Simulation summary

crystal; space group; case; theory; result
Zr2GeO6; P-3m1; -; DFT-PBE; hole mass (harmonic mean over directions) 1.009 m_e
HfNbCN; R3m; +3% biaxial strain in the (0001) plane; DFT-PBEsol; strain normal to the (0001) plane -2.243 %